Computed values

Task: estimate the scalar-relativistic CCSD(T) result for an isolated pair of neutral K and Rb atoms (lowest electronic state found, head-on collision, by centre-of-mass energy) (remark: not checked against measurements).
Answer: distance of closest approach r_0 at E = 1000 eV 0.546 angstrom

Q: What does transition-state theory on RPBE//r²SCAN+rVV10 give for the reaction SiH4(g) → SiH3* + H* (dissociative adsorption) at neighbouring atoms of two dimers in one row (bare Si and bare Si) on Si(001)-(2×1) with all other surface sites capped by H (2.36 nm² surface cell) (remark: r2SCAN+rVV10 missed its lab check on barriers; the saddle may be that of another motion)?
A: The log10(rate/s⁻¹) per free site from the gas at 1 Torr, 400 °C is 1.9, the log10(rate/s⁻¹) per free site from the gas at 1 Torr, 600 °C is 2.3, the log10(rate/s⁻¹) per free site from the gas at 1 Torr, 800 °C is 2.6 and the log10(rate/s⁻¹) per free site from the gas at 1 Torr, 1000 °C is 2.8.

Task: estimate the LAK on r²SCAN geometries result for an In atom (bonded to 5 O; 3.74 Å from the defect) at an O vacancy holding one H (charge -1; as H on metal; the missing O was bonded to 2 In and 1 Zn; nearest metals In at 1.8 Å, In at 1.8 Å, Zn at 2.0 Å, Ga at 3.0 Å and Ga at 3.4 Å) in amorphous InGaZnO4 generated with a cooling rate of 3 K/ps (remark: such values missed their lab check, which had only other elements; a learned potential made the glass; metals trap two of the electrons, and in HSE06 such forms are almost never as stable as charge +1).
Answer: ¹¹⁵In quadrupolar coupling constant C_Q -75 MHz

Q: What does rev-vdW-DF2 on r²SCAN+rVV10 geometries give for the reaction Si-O + H2 → Si-H + H-O of one molecule with one Si-O bond in amorphous SiO2 with one OH group to six Si (modelled as Si36O75H6) (at one 1.61 Å bond picked as typical, with the attacked Si bonded to 4 O, and the leaving O to 2 Si at an angle of 157° to the bond) (remark: the same calculation in r2SCAN+rVV10 missed its lab check on reaction energies; the glass is a bond-switching model)?
A: The E(product) − E(empty glass) − E(free molecule) is 1.08 eV.